Compound; Space group; Functional; Remark; Bulk modulus K [GPa]; lab value
Pt; Fm-3m; vdW-DF-C09; -; 279; bulk modulus 278.3 GPa (298 K, isothermal)
orthorhombic Mo2O5; Cmmm; DFT (LDA); -; 247; -
cubic WHf3C4; Pm-3m; MACE-MPA-0 (machine-learned potential); -; 315; -
ZrWMo2N4; P-3m1; SevenNet-l3i5 (machine-learned potential); -; 394; -
ZrWC2; P4/mmm; DFT-r2SCAN; -; 300; -
rhombohedral BiPd2Y2Sb; R3m; PET-OMat-S (machine-learned potential); -; 82; -
LiNbMoO6; R3; PET-OMat-S (machine-learned potential); -; 61; -
tetragonal MnVSr2O6; P4/mmm; CHGNet 0.3.0 (machine-learned potential); -; 130; -
R8 Si; -; MACE-MPA-0 (machine-learned potential); doubtful: this method may have relaxed the cell to another structure than the given one; 67; bulk modulus 108 GPa (Si-XII (r8), pressure derivative fixed at 5, compression)
MnNiC2O6; R-3; PET-OMat-S (machine-learned potential); -; 109; -
HfGeSi2O8; C2/m; SevenNet-0 (machine-learned potential); -; 245; -
zinc-blende SnC; -; DFT-PBEsol; -; 136; -
wurtzite MgTe; P63mc; DFT-PBE; -; 34; -
BaSrCd4Sb4; P2/m; DFT-PBE; -; 36; -
hexagonal Zn2Li; P6/mmm; revPBE; -; 50; -
NaCl-type GaAs; -; DFT-PBEsol; -; 83; GaAs (cubic, F-43m): bulk modulus 75 GPa